Calculated properties

GeMgO3 (No. 12), (001)-plane biaxial strain: -1%
functional: revPBE+D3(BJ)
electron effective mass: 0.36 m_0

Hf3ZrN4 (Pm-3m)
functional: GGA-PBE
lattice constant a: 4.550 Å
density: 12.04 g/cm^3
mean NN distance: 2.275 Å

Ni-Cu compound NiCu7 (No. 65)
functional: GFN1-xTB (tight binding)
minimum optical phonon frequency ω_min at the Γ point (imaginary modes negative): 73.87 1/cm

iron niobium selenide (FeNbSe4) (No. 10), P = 2 GPa
functional: rev-vdW-DF2
lattice constant a: 5.680 Å
lattice parameter b: 3.410 Å
c lattice constant: 6.007 Å
density: 6.632 g/cm^3
mean NN distance: 2.449 Å
distance from iron to the closest atom in its first coordination shell: 2.415 Å

LaCr2B6 (Immm)
functional: r²SCAN
formation energy: -0.50 eV/atom

ordered Ge0.25Si0.75 (No. 31), (010)-plane biaxial strain: +3%
functional: SevenNet-l3i5 (machine-learned potential)
atomic volume: 22.0 Å^3/atom

zirconium selenide (ZrSe2), free-standing 2D crystal
functional: WC
E_vac − E_VBM: 5.71 eV

hafnium titanium molybdenum nitride (Hf3Ti2MoN6) (No. 6)
functional: GGA-PBEsol
formation energy: -1.70 eV/atom

cesium silver titanium fluoride (Cs2AgTiF6) (No. 225)
functional: r2SCAN+rVV10
spin polarization ratio near the Fermi energy: 99.92 %
largest atomic spin magnetic moment: 0.908 μ_B

grattarolaite (Fe3O7P), (0001)-plane biaxial strain: -0.75%
functional: GGA-PBEsol
remark: not the ground state
total magnetic moment per atom: 1.36 μB/atom

Sr4MoCr3O12 (P4/mmm)
functional: r²SCAN
largest atomic spin magnetic moment: 2.660 μ_B

Ba2InNbO6 (P4/mmm), -0.5% biaxial strain in the (001) plane
functional: GGA-PBE
lattice constant a: 4.149 Å
c lattice constant: 8.556 Å
density: 6.521 g/cm^3
mean NN distance: 2.195 Å
distance from indium to the closest atom in its first coordination shell: 2.074 Å
longest In–X distance (X = first-shell neighbor): 2.334 Å